{"formula": "hexagonal YGaO3", "sg": "P6_3cm", "case": "substitutional phosphorus impurity at the gallium site, substituted fraction x = 1/6", "xc": "r²SCAN", "substitutional energy [eV]": 2.25}
{"formula": "Ti5Te4", "sg": "I4/m", "case": "Cr substituting for Ti (12-fold site), 1 in 15", "xc": "PBEsol", "substitutional energy [eV]": 1.23}
{"formula": "ScRu2Ga2", "sg": "P4/mbm", "case": "substitutional tin impurity at the gallium site, substituted fraction x = 1/12", "xc": "MACE-MPA-0 (machine-learned potential)", "substitutional energy [eV]": 0.82}
{"formula": "In2Ga2As3Sb", "sg": "Fmm2", "case": "substitutional germanium impurity at the antimony site, substituted fraction x = 1/4", "xc": "r²SCAN+rVV10", "substitutional energy [eV]": 0.82}
{"formula": "Ba2Y2Ge2O", "sg": "I4/mmm", "case": "N substituting for O, 1 in 5", "xc": "PBEsol", "substitutional energy [eV]": 2.93}
{"formula": "Sb4Te3", "sg": "R-3m", "case": "substitutional zirconium impurity at the antimony site (6-fold site), substituted fraction x = 1/16", "xc": "PET-OMat-S (machine-learned potential)", "substitutional energy [eV]": -1.53}
{"formula": "rhombohedral perovskite BiAlO3", "case": "substitutional copper impurity at the bismuth site, substituted fraction x = 1/8", "xc": "PET-OMat-S+D3(BJ) (machine-learned potential)", "substitutional energy [eV]": 3.56}
{"formula": "HfCrN", "sg": "P4/nmm", "case": "Fe substituting for Cr, 1 in 8", "xc": "MACE-MPA-0 (machine-learned potential)", "substitutional energy [eV]": 0.46}
{"formula": "FeAs4", "sg": "C2/m", "case": "substitutional carbon impurity at the arsenic site (next to 3 As and 1 Fe), substituted fraction x = 1/24", "xc": "PBEsol", "substitutional energy [eV]": 3.04}
{"formula": "B1 TaC", "case": "substitutional rhodium impurity at the tantalum site, substituted fraction x = 1/16", "xc": "r²SCAN", "remark": "doubtful", "substitutional energy [eV]": 4.03}
{"formula": "β-Al2TiO5", "sg": "Cmcm", "case": "Ru substituting for Al, 1 in 12", "xc": "PBEsol", "substitutional energy [eV]": 6.76}
{"formula": "Hf4NiGe4", "sg": "C2/m", "case": "substitutional zirconium impurity at the hafnium site (14-fold site), substituted fraction x = 1/12", "xc": "optB88-vdW", "remark": "doubtful: it includes the strain energy of another functional's geometry", "substitutional energy [eV]": -0.22}